Calculated properties

HSE run on ilmenite-type magnesium metatitanate finished: calculated Eg = 5.34 eV [measured: band gap 3.7 eV (geikielite)]